First-principles data

## calcium tin iridium oxide Ca2SnIrO6 (space group P2_1/c)
DFT-r2SCAN results
avg. Bader vol. (Ca): 11.2 Å3
avg. Bader vol. (Sn): 9.8 Å3
avg. Bader vol. (Ir): 12.3 Å3
avg. Bader vol. (O): 12.5 Å3

## Ag5Al (space group Cm)
DFT-r2SCAN results
avg. Bader vol. (Ag): 17.9 Å3
avg. Bader vol. (Al): 12.0 Å3

## Pa6UN12 (space group R-3)
DFT-r2SCAN results
avg. Bader vol. (Pa): 16.4 Å3
avg. Bader vol. (U): 15.4 Å3
avg. Bader vol. (N): 13.5 Å3

## intermetallic NbMnAl (space group Imma)
DFT-r2SCAN results
avg. Bader vol. (Nb): 17.4 Å3
avg. Bader vol. (Mn): 17.8 Å3
avg. Bader vol. (Al): 10.8 Å3

## ScPTe (space group Pnma)
DFT-r2SCAN results
avg. Bader vol. (Sc): 11.1 Å3
avg. Bader vol. (P): 21.0 Å3
avg. Bader vol. (Te): 31.5 Å3

## AlSb2O6 (space group P321)
DFT-r2SCAN results
avg. Bader vol. (Al): 3.2 Å3
avg. Bader vol. (Sb): 10.6 Å3
avg. Bader vol. (O): 12.6 Å3

## Cs2Sn3Sb2S10 (space group P2_1/c)
r2SCAN+rVV10 results
avg. Bader vol. (Cs): 37.3 Å3
avg. Bader vol. (Sn): 16.2 Å3
avg. Bader vol. (Sb): 25.3 Å3
avg. Bader vol. (S): 31.3 Å3

## Ba6Co2ON6 (space group R-3)
DFT-r2SCAN results
avg. Bader vol. (Ba): 26.5 Å3
avg. Bader vol. (Co): 14.6 Å3
avg. Bader vol. (O): 15.4 Å3
avg. Bader vol. (N): 17.5 Å3

## Sc2ZrOs3Si3 (space group Amm2)
DFT-r2SCAN results
avg. Bader vol. (Sc): 9.7 Å3
avg. Bader vol. (Zr): 12.5 Å3
avg. Bader vol. (Os): 21.2 Å3
avg. Bader vol. (Si): 14.8 Å3

## NpFeRh2 (space group P4/mmm)
DFT-r2SCAN results
avg. Bader vol. (Np): 17.3 Å3
avg. Bader vol. (Fe): 12.2 Å3
avg. Bader vol. (Rh): 17.4 Å3

## barium protactinium tantalum oxide BaPaTaO6 (space group P-31c)
DFT-r2SCAN results
avg. Bader vol. (Ba): 26.4 Å3
avg. Bader vol. (Pa): 16.4 Å3
avg. Bader vol. (Ta): 9.2 Å3
avg. Bader vol. (O): 17.1 Å3

## Sr5Ge5Si2 (space group C2/m)
DFT-r2SCAN results
avg. Bader vol. (Sr): 20.5 Å3
avg. Bader vol. (Ge): 34.0 Å3
avg. Bader vol. (Si): 24.4 Å3

## sodium scandium zirconium telluride Na3Sc3ZrTe8 (space group R-3m)
r2SCAN+rVV10 results
avg. Bader vol. (Na): 9.9 Å3
avg. Bader vol. (Sc): 11.8 Å3
avg. Bader vol. (Zr): 15.2 Å3
avg. Bader vol. (Te): 45.8 Å3

## intermetallic Sc3Ni8Ga4 (space group Fm-3m)
DFT-r2SCAN results
avg. Bader vol. (Sc): 10.5 Å3
avg. Bader vol. (Ni): 13.6 Å3
avg. Bader vol. (Ga): 15.0 Å3

## intermetallic La2IrSn (space group Cmcm)
DFT-r2SCAN results
avg. Bader vol. (La): 24.0 Å3
avg. Bader vol. (Ir): 31.9 Å3
avg. Bader vol. (Sn): 35.4 Å3

## intermetallic TiCuAu2 (space group Pmmm)
DFT-r2SCAN results
avg. Bader vol. (Ti): 10.4 Å3
avg. Bader vol. (Cu): 11.3 Å3
avg. Bader vol. (Au): 20.6 Å3

## cobalt iron palladium selenide Co2FePdSe6 (space group R3)
DFT-r2SCAN results
avg. Bader vol. (Co): 10.7 Å3
avg. Bader vol. (Fe): 10.6 Å3
avg. Bader vol. (Pd): 15.9 Å3
avg. Bader vol. (Se): 21.9 Å3

## K3NpMo2O10 (space group P-1)
r2SCAN+U results
avg. Bader vol. (K): 20.2 Å3
avg. Bader vol. (Np): 15.8 Å3
avg. Bader vol. (Mo): 11.0 Å3
avg. Bader vol. (O): 18.1 Å3

## intermetallic TaNb5 (space group Cmmm)
DFT-r2SCAN results
avg. Bader vol. (Ta): 19.4 Å3
avg. Bader vol. (Nb): 17.7 Å3

## francium lithium hydride FrLi2H3 (space group Cmcm)
DFT-r2SCAN results
avg. Bader vol. (Fr): 47.7 Å3
avg. Bader vol. (Li): 3.8 Å3
avg. Bader vol. (H): 19.6 Å3

## BaLaI5 (space group P21/m)
r2SCAN+rVV10 results
avg. Bader vol. (Ba): 28.7 Å3
avg. Bader vol. (La): 23.2 Å3
avg. Bader vol. (I): 50.0 Å3

## RbCeCdS3 (space group Cmcm)
r2SCAN+rVV10 results
avg. Bader vol. (Rb): 28.7 Å3
avg. Bader vol. (Ce): 20.3 Å3
avg. Bader vol. (Cd): 19.1 Å3
avg. Bader vol. (S): 34.0 Å3

## iron cobalt zinc carbide Fe2Co4Zn2C (space group I4/mmm)
DFT-r2SCAN results
avg. Bader vol. (Fe): 10.7 Å3
avg. Bader vol. (Co): 11.5 Å3
avg. Bader vol. (Zn): 11.7 Å3
avg. Bader vol. (C): 8.5 Å3

## K2Zn(SeO3)2 (space group R-3m)
DFT-r2SCAN results
avg. Bader vol. (K): 18.2 Å3
avg. Bader vol. (Zn): 9.1 Å3
avg. Bader vol. (Se): 13.9 Å3
avg. Bader vol. (O): 15.0 Å3

## KPuO2(CO3) (space group P63/mmc)
r2SCAN+U results
avg. Bader vol. (K): 18.9 Å3
avg. Bader vol. (Pu): 15.4 Å3
avg. Bader vol. (C): 3.0 Å3
avg. Bader vol. (O): 14.9 Å3

## PbBeSiO4 (space group Cm)
DFT-r2SCAN results
avg. Bader vol. (Pb): 22.3 Å3
avg. Bader vol. (Be): 1.3 Å3
avg. Bader vol. (Si): 2.8 Å3
avg. Bader vol. (O): 15.5 Å3

## Nb2RuPt6 (space group C2/m)
DFT-r2SCAN results
avg. Bader vol. (Nb): 11.7 Å3
avg. Bader vol. (Ru): 14.2 Å3
avg. Bader vol. (Pt): 16.9 Å3

## cerium rhodium phosphide Ce2Rh6P (space group Fm-3m)
DFT-r2SCAN results
avg. Bader vol. (Ce): 17.3 Å3
avg. Bader vol. (Rh): 17.2 Å3
avg. Bader vol. (P): 11.0 Å3

## Nb2Te2S (space group P2_1/m)
DFT-r2SCAN results
avg. Bader vol. (Nb): 15.2 Å3
avg. Bader vol. (Te): 30.4 Å3
avg. Bader vol. (S): 24.3 Å3

## Sc3Ru3SiP2 (space group P-62m)
DFT-r2SCAN results
avg. Bader vol. (Sc): 9.8 Å3
avg. Bader vol. (Ru): 18.6 Å3
avg. Bader vol. (Si): 11.8 Å3
avg. Bader vol. (P): 19.3 Å3

## intermetallic Tb3Zn11 (space group Immm)
DFT-r2SCAN results
avg. Bader vol. (Tb): 17.6 Å3
avg. Bader vol. (Zn): 17.4 Å3

## RhSbO4 (space group Imma)
DFT-r2SCAN results
avg. Bader vol. (Rh): 12.4 Å3
avg. Bader vol. (Sb): 10.0 Å3
avg. Bader vol. (O): 14.7 Å3